Calculated properties

DFT-LDA predicts that MnFe (P4/mmm, tetragonal) (remark: doubtful) has a ΔE_mix vs. Fm-3m Fe and Fm-3m Mn of -33.07 meV/atom.